DFT results

Al₉CuAgTi (P4mm), neutral Ag_Al defect (next to 8 Al and 4 Ti), 24-site supercell by DFT-LDA -> density of states N(E) averaged over approximately E_F ± 0.4 eV 0.446 states/eV per atom
SrMg2InSn (I4mm), (100) surface, 11.7 Å film by r2SCAN meta-GGA -> mean nearest-neighbor separation 2.997 angstrom, geometric slab thickness excluding atomic radii 9.631 angstrom, smallest interatomic separation 2.795 angstrom
Mn₂CrSi (Fm3̄m) by PBEsol+SOC -> calculated energy band gap 0.00 eV
Pb₃SnLi₂Cl₁₀ (P1) by GGA-PBEsol -> electron effective mass 0.66 m0
Cu₂Pd₅Hf (C2/m), neutral V_Pd defect (next to 4 Cu, 2 Hf and 6 Pd), 32-atom cell, μ_i = μ_i(pure element) by optB88-vdW (remark: doubtful: it includes the strain energy of another functional's geometry) -> formation energy 1.64 eV
Si₂Te₂I (P1̄), Ge_Si defect (next to 1 Si and 3 Te), 1/12 substitution by DFT-LDA (remark: doubtful: it includes the strain energy of another functional's geometry) -> energy of substitution 0.18 eV
pyrite-type PbO2 (Pa-3), (110) surface, 7.6 Å film by SG4 -> ionization potential 6.83 eV
Ru₆ZrHf₅ (Cmmm) by HISS -> density of states N(E) averaged over approximately E_F ± 0.4 eV 0.123 states/eV per atom
Ni₅ZrSi (P4/mmm), Fe_Ni defect (12-fold site), 1/20 substitution by DFT-LDA -> density of states N(E) averaged over approximately E_F ± 0.4 eV 0.358 states/eV per atom
PdCa₂ (P31m), Ni_Pd defect (site 2 of 2), 1/9 substitution by HSE06 hybrid DFT -> energy of substitution 1.83 eV
Ti₂CN (P3m1) by DFT-LDA -> density of states N(E) averaged over approximately E_F ± 0.4 eV 0.313 states/eV per atom
Sc2AsSe (P63/mmc) by PET-OMAD-S (machine-learned potential) -> elastic constant C44 70.47 GPa, VRH Poisson's ratio 0.249